Simulation summary

compound & system & theory & remark & result \\
\hline
α-cristobalite SiO$_{2}$(101) with a single-silanol density of 4.9 nm⁻² & reaction O-SiCl3* + H2 → O-SiHCl2* + HCl (co-reactant's ligand exchange; following O-H* + SiCl4 → O-SiCl3* + HCl; the grafted Si is bonded to one O of the surface), 1.63 nm² cell & HSE06-D3(BJ)//r2SCAN+rVV10 & - & E$_{LUMO}$ of the reacted slab vs. vacuum (any gas-phase product removed) -1.29 eV \\
H-terminated Ge(111) (one H per surface Ge atom) & etch step (*Ge)GeCl3 + H2O(g) → *GeH + GeCl3(OH)(g) (H2O breaking the last Ge-Ge back bond), 1.25 nm² cell & r2SCAN+rVV10 & its k-points omit Γ, so the gap may be too wide & slab LUMO energy vs. vacuum after reaction, with any gas-phase product removed -3.20 eV \\
β-Si$_{3}$N$_{4}$(0001) functionalized with 6.0 OH and 6.0 NH per square nanometer & reaction O-H* + WF6 → O-WF5* + HF (first ligand exchange), 1.50 nm² cell & r2SCAN+rVV10 & one edge is a state of the slab's back & E$_{LUMO}$ of the reacted slab vs. vacuum (any gas-phase product removed) -5.26 eV \\